hydrolysis of the Nb–N bond by liquid water in the NbO(OH)2-NHNbO(OH)2 cluster model of an oxidized niobium nitride surface, 3 further explicit waters, in pure water, hydrolysis by ωB97M-V/SMD//B3LYP-D4 (remark: this method missed its lab check; the metal has fewer neighbors than in many solids, so may react far more easily than its film; the metal may hold too few waters; ωB97M-V's barriers on metals are below measured ones; forms with a further bridge, which can be much lower, were left out) => ΔG‡ at 25 °C (maximum rise in G from the reactants or any prior minimum) 24.0 kJ/mol, common logarithm of the transition-state theory (TST) rate per bond per second in pure water at 25 °C 8.6
the aqueous cleavage of the Ge-Si bond of GeH(SiH3)(OH)-SiH3 (a cluster model of SiGe) by water, 3 further explicit waters, in pure water, direct path with no adduct by PBE0-D3(BJ)/SMD//B3LYP-D4 (remark: this method missed its lab check; ωB97M-V's barriers for Ge and SiGe are far above those from measured etch rates) => ΔG‡ at 25 °C (maximum rise in G from the reactants or any prior minimum) 160.8 kJ/mol, common logarithm of the transition-state theory (TST) rate per bond per second in pure water at 25 °C -15.4
rupture of the silicon–silicon bond in a Si(SiH3)F2-SiH3 cluster representing silicon by two molecules of HF in aqueous medium, 3 further explicit waters, etchant at 1 mol/L, its parts already together, associative path by PBE0-D3(BJ)/SMD//B3LYP-D4 (remark: this method missed its lab check) => ΔG‡ at 25 °C (maximum rise in G from the reactants or any prior minimum) 92.9 kJ/mol, log₁₀(k_TST/s⁻¹) per bond (25 °C, [preassociated etchant] = 1 M) -3.5
Si–C bond cleavage in the SiC or SiCO cluster model Si(OH)3-CH2SiH3 by NH2O⁻ in aqueous solution, 3 further explicit waters, etchant at 1 mol/L, associative path by ωB97M-V/C-PCM//B3LYP-D4 (remark: this method missed its lab check; B3LYP-D4 and ωB97M-V disagree, so the saddle may be misplaced) => ΔG‡ at 25 °C (maximum rise in G from the reactants or any prior minimum) 125.0 kJ/mol, base-10 logarithm of the per-bond Eyring rate in s⁻¹ at 25 °C and an etchant concentration of 1 mol L⁻¹ -9.1
aqueous cleavage of the Si-O bond of Si(OH)F2-OH by OH⁻, 3 further explicit waters, etchant at 1 mol/L, an alternative to the lowest path found, associative path by ωB97M-V/SMD//B3LYP-D4 (remark: this method missed its lab check) => ΔG‡ at 25 °C (maximum rise in G from the reactants or any prior minimum) 76.6 kJ/mol
the aqueous cleavage of the Si-N bond of Si(NH2)2(OH)-NHSiH3 (a cluster model of silicon nitride) by HF with H3O⁺, 3 further explicit waters, etchant at 1 mol/L, its parts already together, associative path by PBE0-D3(BJ)/SMD//B3LYP-D4 (remark: this method missed its lab check; probably overstates the barrier, as another protonated group would leave first; ωB97M-V's Si-N barriers are far below those from measured etch rates) => ΔG‡ at 25 °C (maximum rise in G from the reactants or any prior minimum) 34.2 kJ/mol, log₁₀(k_TST/s⁻¹) per bond (25 °C, [preassociated etchant] = 1 M) 6.8
aqueous oxidation of the Si-Si bond of Si(GeH3)(SiH3)(OH)-SiH3 (a cluster model of SiGe) by peracetic acid, 3 further explicit waters, etchant at 1 mol/L, an alternative to the lowest path found, multistep oxidation by PBE0-D3(BJ)/SMD//B3LYP-D4 (remark: this method missed its lab check) => ΔG‡ at 25 °C (maximum rise in G from the reactants or any prior minimum) 79.9 kJ/mol
H3O⁺-mediated Si–C bond hydrolysis in Si(OH)2F–CH3 (low-k SiCOH cluster model) in aqueous solution, 3 further explicit waters, etchant at 1 mol/L, associative path by DLPNO-CCSD(T)/CBS//B3LYP-D4 plus ωB97M-V/SMD solvation (remark: this method missed its lab check; probably too high, as the hydronium must stay beside the bond) => ΔG‡ at 25 °C (maximum rise in G from the reactants or any prior minimum) 202.7 kJ/mol, base-10 logarithm of the per-bond Eyring rate in s⁻¹ at 25 °C and an etchant concentration of 1 mol L⁻¹ -22.7